DFT results

crystal; space group; system; theory; remark; result
gaseous Mo(C4H6)(CO)3; -; name: (butadiene)tricarbonylmolybdenum; B2GP-PLYP-D3(BJ)//ωB97X-D3(BJ); not checked against measurements; "vertical ionization energy 7.87 eV; adiabatic ionization energy 7.62 eV; vertical electron affinity 1.34 eV; adiabatic electron affinity 1.70 eV; anion vertical detachment energy 1.95 eV"
InGaZnO4 (R3m) with B on 25% of the Ga sites (3.1×10²¹ cm⁻³); -; crystal with Ga and Zn in separate layers, periodic array of neutral dopants, at the undoped r2SCAN lattice, site symmetry 3m, no spin-orbit coupling; HSE06 on r²SCAN geometries; not checked against measurements; "shift on doping of the lowest level into which the conduction band edge splits -0.087 eV; spectral weight of the lowest level into which the conduction band edge splits 81 %; shift on doping of the second-lowest level into which the conduction band edge splits 2.517 eV; spectral weight of the second-lowest level into which the conduction band edge splits 7 %"
interstitial H in amorphous In-Zn oxide (In:Zn = 1:1); -; 162-atom sample no. 1, Fermi level at the conduction band minimum, against ½H2; HSE06 (relaxed in HSE06); "a learned potential made the glass; not checked against measurements; includes a lasting rearrangement of the glass"; formation energy at the most stable site (charge -1, as a hydroxyl beside two trapped electrons) -0.45 eV
amorphous InGaZnO4 of low density (4.75 g/cm³); -; "H atom (neighbours In at 1.85 Å (which has 4 O), In at 2.04 Å (5 O); nearest O at 2.77 and 2.81 Å) at an O vacancy holding one H (charge -1; as H on metal; the missing O was bonded to 2 In and 1 Ga; nearest metals Ga at 1.9 Å, In at 2.0 Å, In at 2.2 Å, Zn at 3.3 Å and Zn at 3.4 Å)"; r2SCAN; "such values missed their lab check, which had only other elements; a learned potential made the glass; the structure isn't a minimum in HSE06; metals trap two of the electrons, and in HSE06 such forms are almost never as stable as charge +1"; "quadrupole coupling C_Q of ²H 0.052 MHz; field-gradient asymmetry η 0.23"
gaseous As(SH)3; -; name: tris(sulfanyl)arsine; ωB97M-V without VV10//ωB97X-D3(BJ); -; dipole moment 2.21 D
vitreous Ta2O5; -; reaction Ta-O + NH3 → Ta-NH2 + H-O of one molecule with one Ta-O bond, at one 2.04 Å bond picked for a low transition state, with the attacked Ta bonded to 6 O, and the leaving O to 2 Ta at an angle of 110° to the bond; PBE0-D3(BJ) on r²SCAN+rVV10 geometries; "not checked against measurements; a learned potential made the glass; other bonds change too; the search is unsure in glasses with a metal"; energy of the molecule beside the bond before it reacts (relative to the free gas and the empty glass) -0.47 eV
gas-phase reaction SnH3(NHMe) → SnH4 + HN=CH2; -; -; PBE0-D3(BJ); not checked against measurements; "reaction enthalpy at 298 K 101.8 kJ/mol; reaction entropy at 298 K and 1 bar 126 J/(mol K)"
molybdenite (MoS2); P63/mmc; barium incorporated on the molybdenum sublattice; HSE06; "a charge may not be stable; the carriers may be the host's own; a further charge may be stable"; lowest stable charge -2 e